Simulation summary

We ran r²SCAN+rVV10 on a surface Ti atom (bonded to H and 9 Ti, and to N of the adsorbate; 0.1 Å above the adsorbate-free surface's top heavy atom) beside the adsorbed product of the step NH3 → NH2* + H* (NH3 dissociates at a bond to H) on clean Ti(0001) (adsorbed at a surface density of 0.84 × 10¹⁴ per cm²) (remark: the product may have lower forms) and found that its bond length d(Ti-H) is 1.98 Å, its shortest Ti–Ti bond is 2.82 Å, its d_max(Ti–Ti) is 2.97 Å and its length of the Ti-N bond to the adsorbed species is 2.17 Å.